Simulation summary

r²SCAN run on indium zinc oxide (amorphous, 1 In per 1 Zn), In atom (bonded to 5 O; 2.87 Å from the defect) at interstitial H (charge -1; as H on metal; nearest metals In at 2.0 Å, In at 2.0 Å, Zn at 2.8 Å, In at 2.9 Å and In at 3.8 Å) (remark: not checked against measurements; a learned potential made the glass; usually not the lowest form at this charge; without the cell's charged background, about 0.2 eV higher per unit of positive charge; with the core hole its sign may differ) finished: ΔEB(In 1s, initial state) with respect to the pristine-film In average = 0.05 eV, initial-state indium 1s core-electron binding energy minus that of the same atom without the defect = 0.12 eV
ωB97M-V//ωB97X-D3(BJ) run on the gas-phase dissociative ionization e⁻ + Nb(OH) → Nb⁺ + OH + 2 e⁻ (remark: not checked against measurements; an atom's spin-orbit lowering may be too small) finished: thermochemical onset at 0 K = 11.29 eV
ωB97M-V/SMD//B3LYP-D4 run on second intermediate in the aqueous cleavage of the B-O bond of B(OH)2-OSi(OH)3 (a cluster model of borosilicate glass) by H2O2 (keeping its O-O bond), 3 further explicit waters, etchant at 1 mol/L, associative path; at this point: adduct finished: B-O WBO (bond to leaving group) = 0.49, IAO partial charge of the central B = 0.90 e, leaving O atom charge (IAO) = -0.79 e
r2SCAN-D4//PBE0-D3(BJ) run on gas-phase reaction HfF4(NH3) → HfF4 + NH3 (remark: not checked against measurements) finished: bond dissociation enthalpy, ΔH_298 = 97.7 kJ mol⁻¹
B2GP-PLYP-D3(BJ)//ωB97X-D3(BJ) run on gas-phase ion-pair formation e⁻ + SnMe(OMe)3 → SnMe(OMe)2⁻ + OCH3⁺ (rearranged) + e⁻ (remark: not checked against measurements) finished: thermochemical onset at 0 K = 8.06 eV
ωB97X-D3(BJ) run on entrance-channel complex of the gas-phase WOCl4 + CH3OH → W(CH3O)(OH)Cl4 addition, spin multiplicity 1 finished: relative entropy at 298 K and 1 bar (vs. separated reactants) = -146.1 J/(mol K), net charge of the first reactant fragment from Hirshfeld population analysis = -0.17 e
rev-vdW-DF2 run on Mo(NMe2)4 adsorbed on bare RuO2(110), coverage 0.85 per nm², reacted: split into MoC6H18N3 (on O and Ru) and C2H6N (on Ru), 1 Mo-N and 1 C-H bonds opened and 1 N-H bond formed (remark: the same calculation in r2SCAN+rVV10 missed its lab check; other products may be lower) finished: reactive adsorption energy relative to the gas-phase molecule (negative = exothermic) = -5.58 eV
r2SCAN+rVV10 run on β-Si3N4(0001) with 6.0 OH/nm² and 6.0 NH/nm², bis(acetylacetonato)dioxomolybdenum adsorbed, cell footprint 1.50 nm² (remark: the slab has a lower form) finished: dipole moment change per cell upon adsorption (positive end outward = positive) = 1.22 e Å, zero-point correction to the adsorption energy, ΔE_ZPE = 0.01 eV, harmonic adsorption entropy at 250 °C and 1 bar = -223 J/(mol K)
ωB97M-V//ωB97X-D3(BJ) run on reaction LuOF⁺(g) → LuO⁺(g) + F(g) (remark: not checked against measurements) finished: 0 K dissociation energy = 4.14 eV
ωB97M(2)//PBE0-D3(BJ) run on gas-phase reaction SeMe(NCO) → SeMe + NCO (remark: not checked against measurements) finished: bond dissociation enthalpy, ΔH_298 = 261.3 kJ mol⁻¹
RPBE + defect scattering theory run on Al2Y (Fd-3m, #227) (remark: not checked against measurements; this defect holds the excess only above a site fraction of about 1e-11 at 400 °C) finished: ρ0 per at.% excess Y (dilute limit, Y_Al antisites) = 49.1 micro-ohm cm
r2SCAN ΔSCF on r2SCAN+rVV10 geometries run on bare m-HfO2(-111) surface, F atom (in F3Si; bonded to Si, and to Hf of the surface) of reacted SiF4 (split into F3Si (on Hf and O) and F (on Hf)), adsorbed at an areal density of 0.76/nm² (remark: its lab check passed, but had no case like this; other products may be lower) finished: F 1s core-level binding energy (CLBE, from the surface's pre-adsorption vacuum level, aligned to one measured peak) = 693.05 eV
r2SCAN+rVV10 run on ZnMe2 adsorbed on bare C54-TiSi2(001), coverage 0.64 per nm², intact (remark: not checked against measurements; the thin slab distorts; the surface is metastable, as it has a lower form) finished: binding energy to the surface (negative if bound) = -2.04 eV
r²SCAN run on MnP-type NiSi, tungsten-vacancy pair (W_Ni–Va_Ni), in the energetically most favorable arrangement on its migration route (remark: a rival form or path lies close; not checked against measurements) finished: lowest principal value of the force dipole tensor (positive when it dilates the crystal) = 1.0 eV, second-largest principal component of the elastic dipole tensor (positive if the defect expands the lattice) = 4.8 eV, maximum eigenvalue of the elastic dipole tensor Pij (positive = expansive) = 8.4 eV
HSE06 run on wurtzite GaN, arsenic-boron pair (As_N–B_Ga), lowest-energy configuration for each charge state (remark: not checked against measurements) finished: minimum principal component of the elastic dipole tensor for q = 0 (positive = expansive) = 2.6 eV, middle principal value of the elastic dipole tensor Pij at q = 0 (positive = expands the crystal) = 3.9 eV, largest principal value of the elastic dipole tensor in charge state 0 (positive for lattice expansion) = 9.7 eV
rev-vdW-DF2//r2SCAN+rVV10 run on a-Al2O3 (7.2 OH/nm²), reaction O-H* + Mo(NMe2)4 → O-Mo(NMe2)3* + HNMe2 (Mo(NMe2)4 = tetrakis(dimethylamido)molybdenum), cell footprint 1.11 nm² (remark: r2SCAN+rVV10 missed its lab check on barriers; a lower path may exist; a structure isn't fully relaxed; one patch of a glass that a learned potential made; the slab has a lower form) finished: ΔE‡ relative to the separated reactants = -0.90 eV